DFT results

Formula; System; Method; Remark; Result
gaseous TeHCl⁻; doublet, anion of: chlorohydridotellurium; ωB97X-D3(BJ); -; "Te-H distance 1.649 Å; Te-Cl distance 2.885 Å; Cl-Te-H angle 83 degrees"
SiClF* ⟶ SiF* + Cl* at the Si-terminated (011) facet of RhSi (MnP structure type, lattice constants b < a < c); -; RPBE//rev-vdW-DF2; not checked against measurements; reaction energy (each species adsorbed separately) -0.17 eV
gaseous MoCl4(OEt)⁻; triplet, anion of: tetrachloro(ethoxo)molybdenum; PBE0-D3(BJ)//ωB97X-D3(BJ); the singlet is spin-contaminated, so the true gap is probably about twice this; electronic energy of the singlet relative to the triplet 0.35 eV
organosilicate glass (SiCOH) with two methyl groups to three Si (modelled as Si27C18O45H54); one NO molecule, at one cell's bottleneck, centred 1.58 Å from the nearest atom of the undisturbed glass, closest contact O to H 2.47 Å; r2SCAN+rVV10; "the glass is a bond-switching model; the search can miss sites where the gas takes an electron or reacts"; "length of the hop over the barrier 3.6 Å; largest net move of an atom of the glass in the hop over the barrier 1.3 Å; barrier of that single hop from its shallower side (at coarser settings) 0.01 eV; barrier of that single hop from its deeper side (at coarser settings) 0.28 eV"